Computed values

Crystal & Symmetry & Case & Method & Remark & Result & experimental value \\
\hline
wurtzite MnTe & P63mc, No. 186 & - & LDA & not the ground state & net moment 2.45 μB per atom & - \\
intermetallic FePd3Cu(001) slab & Cmcm, No. 63 & d_slab = 3.9 Å & PBEsol & - & surface energy 1.99 J/m² & - \\
La4In2O (lanthanum indium oxide) & I4/mmm, No. 139 & - & r²SCAN & - & calculated band gap 0.00 eV & - \\
chalcopyrite AgAlSe2 & - & Zr_Ag defect, 1 in every 10 substituted & HSE06 & doubtful: the moment doesn't fit the electron count, so bands are partly filled on this k-mesh & calculated widest gap near the Fermi level 1.897 eV; calculated gap between filled and empty levels 0.000 eV; net spin moment of the cell 2.75 μB; largest spin moment on one atom 1.368 μB & undoped AgAlSe2 (chalcopyrite, I-42d): band gap 2.55 eV \\